1. Sr3PbSn2O9 (space group P-3m1): HSE06 density ρ 6.787 g cm⁻³, mean nearest-neighbour distance 2.209 Å, lattice constant a 5.811 Å, unit cell dimension c 7.123 Å, ⟨d_NN⟩ (Sr site, 12-fold coordination) 2.907 Å
2. MgGa2Se4 (space group P-42m): HSE06 density ρ 4.469 g cm⁻³, mean nearest-neighbour distance 2.451 Å, lattice constant a 5.487 Å, unit cell dimension c 5.919 Å, ⟨d_NN⟩ (Ga site, 4-fold coordination) 2.431 Å
3. Sr2ScTaO6 (space group P4/mmm): PBEsol density ρ 6.248 g cm⁻³, mean nearest-neighbour distance 2.129 Å, lattice constant a 4.029 Å, unit cell dimension c 8.141 Å, ⟨d_NN⟩ (Sr site, 12-fold coordination) 2.869 Å
4. FeCr2S4 (space group Fd-3m), +1% uniaxial strain parallel to [001]: PBEsol density ρ 4.176 g cm⁻³, mean nearest-neighbour distance 2.262 Å, shortest Cr–neighbor distance in the first coordination shell 2.358 Å, distance from Cr to its farthest first-shell neighbor 2.367 Å, average transverse strain -0.306 %; vs measured: unstrained FeCr2S4 (daubréelite, Fd-3m): density = 3.866 g/cm³ (X-ray density)
5. NbRu2Li (space group Fm-3m): PBEsol density ρ 9.117 g cm⁻³, mean nearest-neighbour distance 2.614 Å, lattice constant a 6.037 Å, ⟨d_NN⟩ (Li site, 8-fold coordination) 2.614 Å
6. BaBiLiSSe2 (space group Cmcm): r2SCAN density ρ 5.688 g cm⁻³, mean nearest-neighbour distance 2.696 Å, lattice constant a 4.273 Å, unit-cell edge length b 13.99 Å, unit cell dimension c 10.61 Å, ⟨d_NN⟩ (Bi site, 6-fold coordination) 2.909 Å
7. PdNi2CoIn2 (space group Cmmm): r2SCAN density ρ 8.312 g cm⁻³, mean nearest-neighbour distance 2.596 Å, lattice constant a 5.176 Å, unit-cell edge length b 8.859 Å, unit cell dimension c 4.465 Å, ⟨d_NN⟩ (Co site, 6-fold coordination) 2.573 Å
8. ordered Zr0.5Ti0.5PdSi (space group P-4m2): HSE06 density ρ 6.461 g cm⁻³, mean nearest-neighbour distance 2.559 Å, lattice constant a 4.202 Å, unit cell dimension c 5.940 Å, ⟨d_NN⟩ (Pd site, 8-fold coordination) 2.574 Å
9. Ni3Ag2CuSn2 (space group Pm): r2SCAN density ρ 9.722 g cm⁻³, mean nearest-neighbour distance 2.610 Å, lattice constant a 5.420 Å, unit-cell edge length b 4.415 Å, unit cell dimension c 5.569 Å, conventional-cell β 117.4 degrees
10. CrRh3 (space group Pm-3m), -2% biaxial strain in the (001) plane: PBEsol density ρ 11.73 g cm⁻³, mean nearest-neighbour distance 2.591 Å, shortest Rh–neighbor distance in the first coordination shell 2.591 Å, distance from Rh to its farthest first-shell neighbor 2.640 Å, ε_⊥ (normal to the (001) plane) 1.693 %
11. Al6N3As2Sb (space group Cm): r2SCAN density ρ 4.019 g cm⁻³, mean nearest-neighbour distance 2.053 Å, lattice constant a 11.94 Å, unit-cell edge length b 3.527 Å, unit cell dimension c 10.24 Å, conventional-cell β 114.3 degrees
12. V2MoO6 (space group P-31m): r2SCAN density ρ 5.390 g cm⁻³, mean nearest-neighbour distance 1.952 Å, lattice constant a 4.853 Å, unit cell dimension c 4.438 Å, ⟨d_NN⟩ (V site, 6-fold coordination) 1.951 Å
13. HfNbO4 (space group Pc): PBEsol density ρ 8.744 g cm⁻³, mean nearest-neighbour distance 2.052 Å, lattice constant a 4.999 Å, unit-cell edge length b 4.944 Å, unit cell dimension c 5.155 Å, conventional-cell β 90.45 degrees
14. Sr4TiCoO8 (space group Cmmm), under 12 GPa: r2SCAN (remark: doubtful: the cells may be in different spin or electronic states, so their differences needn't come from the stated change) density ρ 5.727 g cm⁻³, mean nearest-neighbour distance 2.028 Å, (V − V_0)/V_0 -7.253 %
15. MgZnSiAl2 (space group I4mm): r2SCAN density ρ 3.237 g cm⁻³, mean nearest-neighbour distance 2.548 Å, lattice constant a 4.034 Å, unit cell dimension c 10.83 Å, ⟨d_NN⟩ (Si site, 5-fold coordination) 2.505 Å
16. Ta3CrW2C3 (space group P3m1): r2SCAN density ρ 14.54 g cm⁻³, mean nearest-neighbour distance 2.118 Å, lattice constant a 3.056 Å, unit cell dimension c 14.10 Å, ⟨d_NN⟩ (Cr site, 3-fold coordination) 2.010 Å
17. KRuO3 (space group Pm-3m): r2SCAN density ρ 5.375 g cm⁻³, mean nearest-neighbour distance 2.097 Å, lattice constant a 3.874 Å, ⟨d_NN⟩ (K site, 3-fold coordination) 2.739 Å
18. BeMnTe2 (space group I-42d): HSE06 (remark: not the ground state) density ρ 4.892 g cm⁻³, mean nearest-neighbour distance 2.535 Å, lattice constant a 6.092 Å, unit cell dimension c 11.68 Å, ⟨d_NN⟩ (Mn site, 4-fold coordination) 2.760 Å
19. Ta5V4Co (space group P4/mmm): PBEsol density ρ 12.93 g cm⁻³, mean nearest-neighbour distance 2.682 Å, lattice constant a 3.108 Å, unit cell dimension c 15.53 Å, ⟨d_NN⟩ (V site, 8-fold coordination) 2.701 Å
20. PtNi (space group R-3m): r2SCAN density ρ 15.73 g cm⁻³, mean nearest-neighbour distance 2.631 Å, lattice constant a 2.701 Å, unit cell dimension c 12.72 Å, ⟨d_NN⟩ (Ni site, 12-fold coordination) 2.666 Å
21. MnCo2Al5 (space group I4/mmm): PBEsol density ρ 5.021 g cm⁻³, mean nearest-neighbour distance 2.484 Å, lattice constant a 3.848 Å, unit cell dimension c 13.75 Å, ⟨d_NN⟩ (Mn site, 12-fold coordination) 2.734 Å
22. OsSn2 (space group Fmmm): PBEsol density ρ 12.17 g cm⁻³, mean nearest-neighbour distance 2.797 Å, lattice constant a 5.685 Å, unit-cell edge length b 9.053 Å, unit cell dimension c 9.070 Å, ⟨d_NN⟩ (Os site, 10-fold coordination) 2.806 Å
23. ordered MgZr0.5Hf0.5N2 (space group P2/m): r2SCAN density ρ 6.888 g cm⁻³, mean nearest-neighbour distance 2.220 Å, lattice constant a 5.435 Å, unit-cell edge length b 3.192 Å, unit cell dimension c 5.530 Å, conventional-cell β 109.8 degrees
24. CoRuAgCu (space group Pmm2): r2SCAN density ρ 10.09 g cm⁻³, mean nearest-neighbour distance 2.578 Å, lattice constant a 2.650 Å, unit-cell edge length b 4.569 Å, unit cell dimension c 4.506 Å, ⟨d_NN⟩ (Ru site, 12-fold coordination) 2.686 Å
25. Zn2AuGaSe4 (space group I-42m): r2SCAN density ρ 6.275 g cm⁻³, mean nearest-neighbour distance 2.453 Å, lattice constant a 5.790 Å, unit cell dimension c 11.26 Å, ⟨d_NN⟩ (Zn site, 4-fold coordination) 2.465 Å
26. ZnO (space group Pm-3m): r2SCAN density ρ 7.247 g cm⁻³, lattice constant a 2.652 Å, ⟨d_NN⟩ (Zn site, 8-fold coordination) 2.296 Å; vs measured: ZnO (zincite, P63mc): density = 5.66 g/cm³ (293 K)
27. H4Hg2As2BrCl (space group Pmm2): r2SCAN+D3(BJ) density ρ 5.302 g cm⁻³, mean nearest-neighbour distance 1.909 Å, lattice constant a 4.512 Å, unit-cell edge length b 7.661 Å, unit cell dimension c 6.075 Å, ⟨d_NN⟩ (As site, 2-fold coordination) 1.505 Å
28. BiAsS3 (space group R3m): HSE06+D3 density ρ 5.444 g cm⁻³, mean nearest-neighbour distance 2.618 Å, lattice constant a 3.787 Å, unit cell dimension c 28.00 Å, avg. 1NN shell distance (S site) 2.708 Å
29. SrRh2SiGe (space group Fmm2), ordered Fmm2 structure: r2SCAN density ρ 7.075 g cm⁻³, mean nearest-neighbour distance 2.557 Å, lattice constant a 5.873 Å, unit-cell edge length b 17.62 Å, unit cell dimension c 10.73 Å
30. Cr2Al9 (space group P21/c): r2SCAN density ρ 3.448 g cm⁻³, mean nearest-neighbour distance 2.545 Å, lattice constant a 5.034 Å, unit-cell edge length b 7.383 Å, unit cell dimension c 8.994 Å, conventional-cell β 92.04 degrees
31. ThNI (space group P4/nmm): rev-vdW-DF2 density ρ 7.967 g cm⁻³, mean nearest-neighbour distance 2.735 Å, lattice constant a 4.108 Å, unit cell dimension c 9.212 Å, ⟨d_NN⟩ (Th site, 4-fold coordination) 2.350 Å; vs measured: a = 4.107, c = 9.242 Å (PbFCl type)
32. P3Te2S2 (space group C2/m): PBEsol density ρ 4.409 g cm⁻³, mean nearest-neighbour distance 2.356 Å, lattice constant a 14.00 Å, unit-cell edge length b 3.777 Å, unit cell dimension c 6.061 Å, conventional-cell β 104.4 degrees